Calculated properties

Task: estimate the LDA result for In4Ga2SbP5 in C2 (remark: doubtful: it includes the strain energy of another functional's geometry).
Answer: E_mix (ref. In2GaP3 and In2GaSb3, both P-4m2) 27.72 meV/atom